First-principles data

At the GGA-PBEsol level, barium niobium zirconium oxide (Ba₂NbZrO₆) (space group P4/mmm, No. 123) ((100) plane strained biaxially by -3%) shows an atomic volume of 13.6 A^3/atom.
At the GGA-PBEsol level, indium aluminum antimonide (In₂AlSb₃) (space group P3m1, No. 156) shows an a-axis lattice constant of 4.529 Å, a c-axis length of 11.06 Å, a theoretical density of 5.254 g/cm3 and an average nearest-neighbor distance ⟨dNN⟩ of 2.741 Å.